r2SCAN run on orthorhombic La₂AlSi₂ (Cmcm, #63) finished: density ρ = 4.92 g/cm3, decomposition energy ΔE_d (compound minus competing phases) = 30 meV/atom, cohesive energy per atom = 4.90 eV/atom, D(E_F) = 0.40 per eV per atom